Simulation summary

AM05 gives Te substituting for I in a sheet of YCI (1 in 8) (remark: doubtful: it includes the strain energy of another functional's geometry) a ΔE_sub of 1.34 eV. SevenNet-l3i5 (machine-learned potential) predicts that fluorine on the oxygen site (FO) (next to 2 Al and 2 Sc) in scandium aluminum oxide ScAlO3 (R32) (substituted fraction x = 1/24) has a ΔE_sub of 0.82 eV.